{"formula": "amorphous Al3O3N", "case": "reaction Al-N + H2 → Al-H + H-N of one molecule with one Al-N bond, at one 1.92 Å bond picked for a low transition state, with the attacked Al bonded to 1 O and 3 N, and the leaving N to 4 Al at angles of 101°, 106° and 133° to the bond, in the product", "xc": "r2SCAN+rVV10", "remark": "a learned potential made the glass; other bonds change too", "Bader charge of the attacked Al [e]": 2.42, "Bader charge of the leaving N [e]": -1.97, "Bader charge of the molecule's attacking H [e]": -0.78, "Bader charge of the transferred H [e]": 0.35}